First-principles data

Crystal; Symmetry; System; Method; Surface energy per unit area [J/m^2]
(010)-oriented BiZr surface; Cmcm; Bi termination above 2 Bi; r2SCAN; 0.68
(101)-oriented InCd2AgS4 surface; I-42m; half a layer of Ag termination above S; r2SCAN+rVV10; 0.61
(20-1)-oriented NiFe surface; C2/m; Ni termination above Fe; r2SCAN; 2.58
(100)-oriented TaTi5C4 surface; C2/m; Ti2C termination above TiTaC2; r2SCAN; 1.83